Calculated properties

rhombohedral Al3GaInSb5 (R3m) by SCAN+rVV10 (remark: doubtful: it includes the strain energy of another functional's geometry) → formation energy -0.15 eV/atom
TiHf2NbO8 (Pmm2), Zr substituting for Hf (site 2 of 2), 1 in 4 by r²SCAN (remark: doubtful: it includes the strain energy of another functional's geometry) → substitution energy 0.43 eV
rhombohedral Nb3S8Ta (R-3m) by DFT-LDA (remark: doubtful: it includes the strain energy of another functional's geometry) → energy of mixing from TaS2 and NbS2 in the R-3m structure -1.338 meV/atom
Sn2O3 (R-3) by r²SCAN+rVV10 → computed smallest direct gap 2.949 eV
monoclinic Hf2IrPd (001) (C2/m), 19.9 Å film by GGA-PBEsol → computed band gap 0.00 eV
tetragonal PSe3Sn4 (I4/mmm) by PET-MAD-S 1.6 (machine-learned potential) (remark: without LO-TO splitting) → highest zone-center phonon 209 cm-1
β-HNSr by PET-MAD-S 1.6 (machine-learned potential) → formation energy -0.82 eV/atom
tetragonal Al2Cu2IrPtZr2 (P-4m2) by r²SCAN → density of states within about 0.4 eV of the Fermi level 0.467 states/eV per atom
rhombohedral CoGe4Pt (R-3m) by GGA-PBEsol → volume 16.2 Å³/atom
monoclinic Ba2N3Nb (C2/c) by HSE → computed smallest direct gap 2.969 eV
zinc-blende GaAs (F-43m), P substituting for Ga, 1 in 16 by HSE (remark: doubtful) → computed widest gap near the Fermi level 0.525 eV [expt.: undoped GaAs (sphalerite, F-43m): band gap 1.43 eV (at Γ)]
rhombohedral Cu3Pt4 (R3), gold on the platinum site (Au_Pt) (site 1 of 2), 1 in 16 by r²SCAN → substitution energy 0.34 eV